Simulation summary

the reaction Ru(CH2CHCH2)2(cod)* → Ru(CH2CHCH2)(CH2CCH2)(cod)* + H* on Ru(0001) precovered with 7.5 O per nm², 1.59 nm² cell, cod: 1,5-cyclooctadiene by harmonic transition-state theory on RPBE//rev-vdW-DF2 (remark: may be too fast, as any rise to the separated fragments isn't counted; the reactant is unbound in this method, so this means little) => log10 of the forward rate constant in s⁻¹ (200 °C) 0.9, log10 of the forward rate constant in s⁻¹ (300 °C) 2.9, log10 of the forward rate constant in s⁻¹ (400 °C) 4.4
monoclinic zirconium oxide (space group No. 14), Cl substituting for O paired with Ga substituting for Zr, charge +1, spin 1/2, on the O site with 3 Zr at a mean 2.09 Å, about C1 symmetry, nucleus: O with 1 Ga at 2.07 Å and 3 Zr at 2.26 to 2.30 Å, 2.63 Å from the atom with the most spin by HSE06 (remark: this charge is never the stable one) => isotropic ¹⁷O hyperfine coupling a -1.56 MHz, axial ¹⁷O hyperfine coupling b (A∥ = a + 2b) -3.72 MHz, quadrupole coupling eQVzz/h of ¹⁷O -2.42 MHz, field-gradient asymmetry η 0.28, net spin on the atom (in its Voronoi cell) 0.019 electrons, net p spin on the atom (in its PAW sphere) 0.018 electrons
In-Ga-Zn oxide (amorphous, 1:3:2 metal atomic ratio), O atom (neighbours Ga at 1.81 Å (which has 4 O), Ga at 1.82 Å (4 O)), defect-free, quenched sample 5, 1 eV broadening, energy scale calibrated to ZnO's measured peak by LAK with a full core hole on r2SCAN geometries (remark: such values missed their lab check; a learned potential made the glass) => onset of the O K-edge absorption (where the cross-section reaches 0.25 Mb) 531.62 eV, centroid of the O K-edge absorption (over 528 to 548 eV) 538.22 eV, peak energy of the O K-edge absorption (1st of 3 peaks) 535.7 eV, peak energy of the O K-edge absorption (2nd of 3 peaks) 542.4 eV, peak energy of the O K-edge absorption (3rd of 3 peaks) 545.3 eV
a-SiO2 with 1.4 free OH/nm², top Si atom (originally bonded to 4 O) carrying 1 SCH3 (the surface has 1 H on its O atoms), 1.45 nm² cell by r2SCAN+rVV10 (remark: a state may be metastable; another Si also takes a fifth neighbour, which the equation doesn't show; one patch of a glass that a learned potential made; the site is in a strained three-membered ring; the surface is metastable, as it has a lower form) => Bader charge of the Si atom 3.22 e, total Bader charge of the ligands -0.71 e, outward displacement of the Si atom -0.27 Å, length of the Si atom's shortest bond to the surface 1.62 Å
diamond-cubic germanium, Hg at a substitutional site, at the measured lattice, charge 0, spin 1, about C3v symmetry, nucleus: Ge with 4 Ge at 2.45 Å, 6.19 Å from the atom with the most spin, mean of 6 alike by DD-PBE0 on HSE06 geometries (remark: the ground state is unsure; probably depends on the cell's size; sensitive to the k-mesh) => net spin on the atom (in its Voronoi cell) 0.032 electrons
InAl3P4 (space group P-43m), Ce on In's site, an ordered alloy by HSE06 => distance from the Ce atom to its nearest neighbour, P (charge +1) 2.64 Å, displacement of the Ce atom from the lattice site (charge +1) 0.05 Å, distance from the Ce atom to its nearest neighbour, P (charge 0) 2.73 Å, displacement of the Ce atom from the lattice site (charge 0) 0.04 Å
CH3CHCH2N(CH3)CH3* → CH3N(CH3)CH2CHCH2* + H* on the Ni/Si-terminated NiSi(010) surface (lattice parameters b < a < c) by rev-vdW-DF2 (remark: this method missed its lab check) => activation barrier from the adsorbed reactant 1.51 eV
Mg_5 adsorbed on a 2D h-BN monolayer, unreacted with the surface by rev-vdW-DF2 (remark: the same calculation in r2SCAN+rVV10 missed its lab check; a larger cell may hold a lower, longer shape) => energy of the heaped or upright form less the flat-lying form -0.36 eV
C (carbon) (space group No. 227), Sn–vacancy pair, charge -1, spin 1/2, about C2h symmetry, nucleus: C with 4 C at 1.52 to 1.55 Å, 2.4 Å from the atom with the most spin, mean of 4 alike by PBEsol on HSE06 geometries (remark: not a gapped ground state in this method) => isotropic ¹³C hyperfine coupling a 6.25 MHz, axial ¹³C hyperfine coupling b (A∥ = a + 2b) 1.40 MHz, net spin on the atom (in its Voronoi cell) 0.010 electrons
H-capped Si(111) (every first-layer Si bearing a single H), ordered monolayer of the alkene C13H24 (Si-H* + R-CH=CH2 → Si-CH2CH2R*, R = undec-10-enyl), 3.91 molecules per nm², 2 per cell by BEEF-vdW on rev-vdW-DF2 geometries (remark: not checked against measurements) => reaction energy per molecule (from the uncoated surface and the gas, negative if favourable) -1.86 eV
isolated slab with 6 metal-atom layers built from bulk P21/c Hf0.5Zr0.5O2 in the (001) orientation, Hf and Zr in alternate planes, 2×1 cell, bare, doped with 2 La for Hf and 1 O vacancy per 53 Å² cell, dopants in the middle layers by PBEsol on r2SCAN+rVV10 geometries (remark: not checked against measurements; its sign can depend on which middle layer the dopants took) => change on doping in the vacuum-level step (face with the higher vacuum level before doping minus face with the lower vacuum level before doping) -0.21 eV
reaction Ir(EtCp)(cod)* → Ir(cod)* + (EtCp)* on Ir(211) precovered with 1.1 (EtCp) per nm², 1.82 nm² cell, cod: 1,5-cyclooctadiene by optB88-vdW//rev-vdW-DF2 (remark: the same calculation in rev-vdW-DF2 missed its lab check on clean surfaces' barriers; the layer rearranges into a higher form than its reference, and a lower one may exist; an adsorbate's ring lies on the surface, and has nearly left its metal; the barrier may be far too high, as the path may not begin at the reactant's lowest pose; the search may have missed a lower arrangement of the layer; the path may rise further; only an estimate, as no saddle converged) => activation barrier from the adsorbed reactant 2.85 eV
polar orthorhombic hafnium dioxide (space group No. 29), Ti substituting for Hf, charge +1, spin 1/2, about C1 symmetry, nucleus: Ti with 7 O at 1.89 to 2.26 Å, part of the defect, 2.14 Å from the atom with the most spin by PBEsol on HSE06 geometries (remark: a lower, rearranged state exists; the electron may be partly the host's own) => net spin on the atom (in its Voronoi cell) -0.024 electrons
an O vacancy near the interface of Al2O3 on In-terminated InP(001), 4.6 Å into the amorphous Al2O3 from interface 1, the upper cation-terminated (001) face of InP against Al2O3, at a site bonded to 3 Al by HSE06 (remark: one site in one model; one charge is only metastable; a charge may be bound only by the small cell; a lower structure may be missing; this method missed its lab check; includes rebonding) => mass-weighted displacement ΔQ between the charge states (+2/0) 15.2 amu^½ Å
Pca2₁ HfO2 with 6.25% Nd on cation sites, compensated by vacancies on 1.56% of O sites, (111) film at -2% biaxial strain, one quasi-random Hf30Nd2O63 cell, uniform polarization reversal with oxygen crossing the cation planes, through Pbcm by r²SCAN (remark: not checked against measurements) => switching barrier 156.0 meV per formula unit, energy of the reversed state relative to the start, with the dopants left in place 12.4 meV per formula unit, spontaneous polarization (half the charge switched along c) 66.9 μC/cm²
zinc-blende GaAs (space group F-43m), Ga on As's site next to S on As's site, charge -1, Cs symmetry by PBEsol at r2SCAN's lattice => mean distance from S to 3 Ga neighbours (for the defect's S, 64-site cell, one k-point) 2.453 Å